Q: What does r2SCAN+rVV10 give for Zr5Te6 [P-3m1]?
A: The phonon cutoff frequency is 221 cm⁻¹, the ⟨ωph⟩ is 134 cm⁻¹, the equivalent Debye temperature for the first phonon frequency moment is 257 K, the maximum phonon gap is 0 cm⁻¹, the zero-point vibrational energy (ZPVE) is 24.9 meV per atom and the cv at 298 K is 0.216 J/g·K.

Q: What does r²SCAN give for Ba3Mg2Cu2P4 [P-3m1] (remark: may be too low, without LO-TO splitting)?
A: The phonon cutoff frequency is 356 cm⁻¹.

Q: What does r2SCAN+rVV10 give for BaMg₂Bi₂ [P-3m1]?
A: The phonon cutoff frequency is 254 cm⁻¹, the maximum longitudinal phonon frequency at the Gamma point is 246 cm⁻¹, the ⟨ωph⟩ is 124 cm⁻¹, the equivalent Debye temperature for the first phonon frequency moment is 239 K, the maximum phonon gap is 59 cm⁻¹ and the zero-point vibrational energy (ZPVE) is 23.1 meV per atom.

Task: estimate the r2SCAN+rVV10 result for GeSiTe₃ [P-31m].
Answer: phonon cutoff frequency 472 cm⁻¹, ⟨ωph⟩ 143 cm⁻¹, equivalent Debye temperature for the first phonon frequency moment 275 K, maximum phonon gap 115 cm⁻¹, zero-point vibrational energy (ZPVE) 26.7 meV per atom and cv at 298 K 0.243 J/g·K

Q: What does r²SCAN give for BaCa2V2O8 [R-3]?
A: The phonon cutoff frequency is 936 cm⁻¹, the maximum longitudinal phonon frequency at the Gamma point is 936 cm⁻¹, the ⟨ωph⟩ is 362 cm⁻¹, the equivalent Debye temperature for the first phonon frequency moment is 694 K, the maximum phonon gap is 316 cm⁻¹ and the zero-point vibrational energy (ZPVE) is 67.3 meV per atom.

In the lab, WO3 (phase not stated) shows a Debye temperature of 380 K (1 to 55 K, calorimetric, heat capacity).
Task: estimate the r²SCAN result for triclinic tungsten(VI) oxide [P-1].
Answer: phonon cutoff frequency 1075 cm⁻¹, ⟨ωph⟩ 405 cm⁻¹, equivalent Debye temperature for the first phonon frequency moment 776 K, maximum phonon gap 115 cm⁻¹, zero-point vibrational energy (ZPVE) 75.3 meV per atom and cv at 298 K 0.312 J/g·K

Task: estimate the r²SCAN result for Ni₂GaSeS₂ [P1] (remark: may be too low, without LO-TO splitting).
Answer: phonon cutoff frequency 369 cm⁻¹

Task: estimate the r²SCAN result for Sr₂TmRuO₆ [P2₁/c].
Answer: phonon cutoff frequency 775 cm⁻¹, ⟨ωph⟩ 306 cm⁻¹, equivalent Debye temperature for the first phonon frequency moment 587 K, maximum phonon gap 106 cm⁻¹, zero-point vibrational energy (ZPVE) 57.0 meV per atom and cv at 298 K 0.374 J/g·K

Task: estimate the r²SCAN result for LaCuW₂O₈ [P-1].
Answer: phonon cutoff frequency 953 cm⁻¹, maximum longitudinal phonon frequency at the Gamma point 953 cm⁻¹, ⟨ωph⟩ 356 cm⁻¹, equivalent Debye temperature for the first phonon frequency moment 682 K, maximum phonon gap 45 cm⁻¹ and zero-point vibrational energy (ZPVE) 66.1 meV per atom

Q: What does r2SCAN+U give for NiCoGeO₄ [Imma]?
A: The phonon cutoff frequency is 769 cm⁻¹, the maximum longitudinal phonon frequency at the Gamma point is 753 cm⁻¹, the ⟨ωph⟩ is 377 cm⁻¹, the equivalent Debye temperature for the first phonon frequency moment is 724 K, the maximum phonon gap is 139 cm⁻¹ and the zero-point vibrational energy (ZPVE) is 70.1 meV per atom.

Task: estimate the r²SCAN result for CsAc3F10 [Fm-3m].
Answer: phonon cutoff frequency 467 cm⁻¹, maximum longitudinal phonon frequency at the Gamma point 463 cm⁻¹, ⟨ωph⟩ 187 cm⁻¹, equivalent Debye temperature for the first phonon frequency moment 358 K, maximum phonon gap 62 cm⁻¹ and zero-point vibrational energy (ZPVE) 34.8 meV per atom

Task: estimate the r²SCAN result for GdBiO₄ [P2₁/c].
Answer: phonon cutoff frequency 663 cm⁻¹, maximum longitudinal phonon frequency at the Gamma point 663 cm⁻¹, ⟨ωph⟩ 312 cm⁻¹, equivalent Debye temperature for the first phonon frequency moment 599 K, maximum phonon gap 0 cm⁻¹ and zero-point vibrational energy (ZPVE) 58.0 meV per atom